ruthenium oxide [P4$_{2}$/mnm], C$_{\mathrm{i}}$ migration, at the highest saddle for diffusion along [001], C next to 2 O; r2SCAN meta-GGA (remark: run without spin, though r2SCAN would give the crystal moments); lower vibrational energy ħω of C perpendicular to the migration path (host atoms fixed) 112 meV; ħω of C (stiffer of two modes perpendicular to the path, fixed host) 155 meV
Pb-alloyed RP Sr$_{4}$Ti$_{3}$O$_{10}$ (4 Sr → Pb per 2 f.u.), lowest arrangement found, stress-free, space group P1, the ideal Ruddlesden-Popper cell's axes a ≤ b; DFT-LDA (remark: not checked against measurements; the cell is polar, so this may be a frozen ferroelectric's response; includes local shifts around the defects); ionic polarization P$_{ion}$ (nominal charges) 2.9 μC cm⁻²
otherwise clean InAs(110), reaction PH2* + H* → PH* + H2(g) (elimination from an adsorbed fragment; the group's H leaves with the other site's H, and its P atom bonds to that site) at two bonded surface atoms (In-PH2 and As-H), 1.57 nm² cell; ωB97M-V//r2SCAN+rVV10 (remark: not checked against measurements; the surface rearranged as it relaxed); reaction energy ΔE$_{r}$ to the isolated products 0.94 eV; E$_{rxn}$, adsorbed final state, no desorption 0.83 eV; desorption energy of the volatile product 0.11 eV
a-In–Ga–Zn–O with cation ratio In:Ga:Zn = 1:3:2, O atom (bonded to 2 Ga and 1 Zn; 3.76 Å from the defect) at an O vacancy (charge +2; the missing O was bonded to 1 In, 2 Ga and 1 Zn; nearest metals In at 2.1 Å, Zn at 2.3 Å, Ga at 2.4 Å, Ga at 2.4 Å and In at 2.8 Å); HSE06 on r2SCAN geometries (remark: such values missed their lab check; a learned potential made the glass); ¹⁷O quadrupolar coupling constant C_Q -4.89 MHz
out-diffusion of O toward the Mo/Si-terminated t-MoSi$_{2}$(110) surface, the most weakly bound atom of an adsorbed layer of 9.3 O atoms/nm² (5 per cell), with the others left on the surface, from its most stable site up to 2.15 Å deep to that on the surface; BEEF-vdW on rescaled rev-vdW-DF2 geometries (remark: not checked against measurements; metastable, as a structure with a displaced host atom lies lower; a whole plane shifted sideways, so it may depend on the slab's size; the highest saddle may be that of a move along the surface; the saddle leads to a state with a displaced host atom; the saddle leads to a state with another adatom moved; not the effective barrier, as the route passes a lower minimum that would trap the atom); energy of the saddle point relative to the starting site, without zero-point energy 0.14 eV
O_i defect in amorphous In-Ga-Zn oxide, cation ratio In:Ga:Zn = 3:1:1, at a site where it rests at charge 0 as a peroxide ion, with O bonded to In at 2.26 Å, In at 2.29 Å, In at 2.31 Å, and O bonded to In at 2.27 Å, In at 2.28 Å; HSE06 hybrid DFT (remark: a learned potential made the glass; not checked against measurements, and a related check on crystals missed; a single hole may be bound too weakly; one site in one model; includes a lasting rearrangement of the glass); double acceptor level (-1/-2) below E$_{c}$ 0.47 eV; double acceptor level (-1/-2) above E$_{v}$ 1.53 eV
tantalum at the coherent Rh(111)//Ru(0001) interphase boundary, one solute atom per 0.75 nm², matched at 1:1 surface cells, rotated by 0°, Ru strained by -0.6% and -0.6%; RPBE (remark: the same calculation in r2SCAN missed its lab check; an idealized interface, with no sites tried inside the Ru; the conductor would break within itself first); Δ(2γ_int) per solute atom in the Rice-Wang model, solute on the Ru fracture surface (negative = embrittling) 2.45 eV
monoclinic gallia, Zn–S complex (Zn$_{\mathrm{Ga}}$–S$_{\mathrm{O}}$), charge -1, on the O site with 3 Ga at 1.84 to 1.94 Å and the Ga site with 4 O at 1.84 to 1.87 Å, atom: Zn with 3 O at 1.89 to 1.93 Å and 1 S at 2.21 Å, part of the defect; PBEsol ΔSCF on r2SCAN geometries (remark: such values missed their lab check, which had only other elements); Zn 2p core-level shift with respect to Zn_Ga in the -1 charge state 0.33 eV
amorphous-phase MgAl$_{2}$O$_{4}$, one H2 molecule, at one cell's bottleneck, in a ring of 3 Al, 1 Mg and 4 O atoms, centred 1.68 Å from the nearest atom of the undisturbed glass, closest contact H to Al 1.89 Å, at the transition state; r2SCAN+rVV10 (remark: a learned potential made the glass); q$_{Bader}$(molecule) -0.07 e; molecular bond distance d$_{mol}$ 0.740 Å; Δr$_{max}$ of the host atoms 0.36 Å; strain energy of the glass network 0.49 eV
HfZrO4 [Pc], Sr on Hf's site next to Sr on Hf's site, polar orthorhombic phase, Hf and Zr in alternate (001) planes, charge -2; r2SCAN meta-GGA (remark: such values missed their lab check, which had only other elements); initial-state ΔBE(Zr 3d) vs. defect-free crystal (single atom at r = 3.1 Å from defect center) -0.71 eV
the aqueous oxidation of the Si-Si bond of SiF3-SiH2F (a cluster model of silicon) by H2O2, 3 further explicit waters, etchant at 1 mol/L, multistep oxidation; PBE0-D3(BJ)/SMD//B3LYP-D4 (remark: this method missed its lab check); G(reactant complex) − G(separated reactants) at 25 °C 14.7 kJ/mol; activation free energy from the separated reactants to the first transition state (Si–O bond formation) at 25 °C 23.6 kJ/mol; free energy ΔG of the first reaction intermediate (scissile bond intact) relative to the separate reactants at 25 °C 11.9 kJ/mol; Gibbs free energy of the second transition state (H transfer) relative to the separated reactants at 25 °C 15.7 kJ/mol; Gibbs energy of intermediate II relative to the separated reactants, prior to bond cleavage, 25 °C 14.3 kJ/mol; Gibbs energy of the third transition state relative to the separated reactants (2 Si-O bonds form, Si-Si breaks, O-O breaks and H transfer, 25 °C) 26.6 kJ/mol
wurtzite AlN alloyed with Li and Hf at 4.17% and 8.33% of the cation sites, respectively, stress-free, one quasi-random Al42Hf4Li2N48 cell, lowest unconstrained path found for polarization reversal in 48 formula units; r2SCAN+rVV10 (remark: not checked against measurements); transition-state energy for polarization switching, relative to the initial polar state 72.3 meV per formula unit
monoclinic ZrO2 [P21/c], Ti on Zr's site next to a vacancy of O, charge 0, spin 1, on the O site with 3 Zr at a mean 2.09 Å, about C1 symmetry, nucleus: Ti with 6 O at 2.04 to 2.28 Å, part of the defect and with the most spin; PBEsol on HSE06 geometries (remark: transition-metal guests' couplings missed their lab check; much of the isotropic part may be the PAW potential's error; the orbital term is left out, and may be large); ⁴⁷Ti Fermi contact term a$_{iso}$ 7.38 MHz
the reaction CH3CH(CH2)NCHCH* → CH3C(CH2)NCHCH* + H* on Ni/Si-terminated NiSi(010) (axes b < a < c); harmonic transition-state theory on optB88-vdW//rev-vdW-DF2 (remark: the same calculation in rev-vdW-DF2 missed its lab check on barriers); log10(k$_{f}$/s⁻¹) at 200 °C 5.2; log10(k$_{f}$/s⁻¹) at 300 °C 6.6; log10(k$_{f}$/s⁻¹) at 400 °C 7.6; log10 of the reverse rate constant in s⁻¹ at 300 °C, per site at unit coverages 6.6
2H-phase MoS$_{2}$ (P63/mmc) with 3.12% Ta-for-Mo substitution (dopant concentration 5.8×10²⁰ cm⁻³), bulk layered crystal, periodic array of neutral dopants, at the undoped r2SCAN+rVV10 lattice, no spin-orbit coupling; r2SCAN on r2SCAN+rVV10 geometries (remark: not checked against measurements); change in VBM energy due to doping, with the host atom cores as reference 0.059 eV; remaining spectral weight at the top of the valence band 96 %; Ta character at the top of the valence band 2.1 %; dopant-induced CB edge shift (host-core reference) 0.026 eV; band-unfolding weight of the CBM state 97 %; Ta contribution to the conduction band minimum 0.3 %
initially bare Ir(111), after adsorbing 23.6 O per nm², reaction H2O(g) → O(surface) + H2(g), 0.76 nm² cell; rev-vdW-DF2//r2SCAN+rVV10 (remark: r2SCAN+rVV10 missed its lab check; a rebuilt layer, which a real surface needn't reach; r2SCAN+rVV10's magnetism here may be an artefact); average ΔE of reaction over the coverage range from zero to the present coverage 1.30 eV
HCOOH* dissociation to HCO* + OH* on Rh(111) with 1.3 acac/nm² preadsorbed, 1.57 nm² cell, acac: acetylacetonate; harmonic transition-state theory on RPBE//rev-vdW-DF2 (remark: the barrier may be too high, as the path starts above the reactants' lowest state); log10(k$_{f}$/s⁻¹) at 200 °C 5.0; log10(k$_{f}$/s⁻¹) at 300 °C 6.3; log10(k$_{f}$/s⁻¹) at 400 °C 7.2; log10 of the reverse rate constant in s⁻¹ at 300 °C, per site at unit coverages 8.2
reaction Ni(EtCp)2* → Ni(EtCp)* + (EtCp)* on Al-terminated NiAl(100); harmonic transition-state theory on RPBE//rev-vdW-DF2 (remark: DFT didn't follow the whole path); log10(k$_{f}$/s⁻¹) at 200 °C 8.0; log10(k$_{f}$/s⁻¹) at 300 °C 8.9; log10(k$_{f}$/s⁻¹) at 400 °C 9.5; log10 of the reverse rate constant in s⁻¹ at 300 °C, per site at unit coverages -19.6; reactive sticking coefficient at 300 °C (log10) -5.5
(001) slab in vacuum with 6 cation layers cleaved from bulk α-PbO$_{2}$-type TiO$_{2}$ (space group Pbcn), indexed on a 4.5 × 5.5 × 4.9 Å cell, 2×1 cell, with 3 H2O taken up on each face per 50 Å² cell; r2SCAN+rVV10 (remark: the same calculation in HSE06 missed its lab check; sensitive to the arrangement of H; the k-mesh can miss a band edge); ionization energy from the bulk VBM averaged over both surfaces 6.59 eV
V_O–N pair near the amorphous HfO$_{2}$/1L MoS$_{2}$ heterointerface, 1.1 Å into the amorphous HfO2 from interface 1; r2SCAN+rVV10 (remark: one site in one model; a metastable level in HSE06; the same calculation in HSE06 missed its lab check); trap energy above the valence band of 1L MoS$_{2}$, +2/+1 transition 0.15 eV
Re adatom on Ti(0001); GGA-PBEsol (remark: the same calculation in r2SCAN+rVV10 missed its lab check on metal adatoms; the program warned about an electronic state); ΔE$_{ads}$ from the free atom (negative = exothermic) -7.460 eV
H atom transfer from adsorbed CH$_{3}$CH$_{2}$CH$_{2}$CH$_{2}$ to the Al-terminated Ni$_{2}$Al$_{3}$(10-11) surface, leaving CH$_{3}$CH$_{2}$CH$_{2}$CH*; rev-vdW-DF2 (remark: not checked against measurements); reaction energy relative to isolated adsorbed species, without coadsorbate interactions -0.01 eV
initially clean Ag(111) after adsorption of 20.8 O atoms per nm², reaction O(g) → O(surface), 0.86 nm² cell; r2SCAN+rVV10 (remark: this method missed its lab check; a rebuilt layer, which a real surface needn't reach; the slab may be too thin); average ΔE of reaction over the coverage range from zero to the present coverage -3.32 eV
interstitial O near the interface of amorphous HfO2 on amorphous Al2O3, 1.8 Å into the amorphous HfO2 from interface 1, bonded to 2 Al + 1 O at charge +2, bonded to 4 Al at charge -2; HSE06 hybrid DFT (remark: one site in one model; a metastable level; the glass itself may hold the carrier; the defect moves or rebonds away from this site; its depth differs with its charge; this method missed its lab check); trap energy E$_{T}$ − E$_{V}$ for the +1/0 transition, with respect to the a-Al$_{2}$O$_{3}$ valence band 0.68 eV; thermodynamic transition level (+1/0), energy below the conduction band minimum of amorphous Al$_{2}$O$_{3}$ 4.76 eV
ruthenium metal [P6$_{3}$/mmc], ordered alloy with Re on 1 of 16 Ru sites, neutral Ru15Re cell of symmetry P-6m2, in tension along [0001], other stresses relaxed; GGA-PBEsol (remark: not checked against measurements; earlier instabilities weren't tested; the pure host has one before its peak); theoretical tensile strength, taken at the first true-stress peak 48.3 GPa; engineering strain corresponding to the ideal tensile strength 11.2 %
GeAsSe [Pnna], interstitial Mn; r2SCAN+rVV10 (remark: this charge state isn't settled); QTAIM charge of the Mn atom with the defect in the -2 charge state 0.95 e
hexagonal gallium(III) nitride, Li substitutional on Ga, neutral, 2 unpaired electrons; r2SCAN meta-GGA (remark: sensitive to a small gap between the defect's levels); smallest eigenvalue of the on-site force-constant matrix of Li 2.7 eV/Å²; middle eigenvalue of the on-site force-constant matrix of Li 3.1 eV/Å²; on-site force constant of Li along the stiffest direction 4.5 eV/Å²
Lu-doped polar orthorhombic ZrO$_{2}$ (Pca2₁) with Lu on 6.25% of cation sites and charge-compensating vacancies on 1.56% of O sites, (001) film at +2% biaxial strain, one quasi-random Zr30Lu2O63 cell, uniform polarization reversal with oxygen crossing the cation planes, through Pbcm; r2SCAN meta-GGA (remark: the same calculation in r2SCAN+rVV10 missed its lab check; real films switch at far lower fields); forward-switching intrinsic E$_{c}$, from the steepest gradient of the energy–polarization path 15.9 MV/cm; intrinsic coercive field from the maximum slope of the switching path, backward 15.3 MV/cm
copper [Fm-3m], adsorbed atomic I on the (100) surface, unreconstructed, with the step along [011], on the vicinal (9 -1 1) surface with terraces 11.4 Å wide, one I per 7.6 Å of step, with I at the step, bonded to 2 Cu of the terrace, 1 Cu of the step's edge and 2 Cu of the step's foot; GGA-PBEsol; vertical position with respect to the bulk-terminated step edge (positive upward) 0.36 Å; signed horizontal distance from the ideal, unrelaxed step edge (downhill positive) 2.70 Å; shortest I-Cu interatomic distance 2.71 Å
Au [Fm-3m], Se on Au's site at the coherent twin boundary on (111); RPBE on rescaled r2SCAN geometries (VASP) (remark: not checked against measurements; a lower structure may be missing); segregation energy at the site closest to the fault plane (negative = bound) -0.035 eV; E$_{seg}$ at the most stable site near the fault, negative for binding -0.037 eV
fragmentation of Si(CH$_{3}$)$_{3}$(OC(CH$_{3}$)(CHC(CH$_{3}$)(O))) adsorbed on Ni(111) into the surface species Si(CH$_{3}$)$_{3}$ and 2,4-pentanedionate, acac: acetylacetonate; rev-vdW-DF2 (remark: this method missed its lab check); activation barrier relative to the adsorbed reactant 1.12 eV; TS energy vs. gas-phase reactant -0.81 eV
a-In–Ga–Zn–O with cation ratio In:Ga:Zn = 1:1:4, Zn atom (bonded to 4 O; 3.91 Å from the defect) at an O vacancy (charge 0; the missing O was bonded to 4 Zn; nearest metals Zn at 1.6 Å, Zn at 1.7 Å, Zn at 1.8 Å, Zn at 1.8 Å and Ga at 3.5 Å); LAK on r2SCAN geometries (remark: such values missed their lab check; a learned potential made the glass); ⁶⁷Zn quadrupole coupling constant (C_Q) 12.4 MHz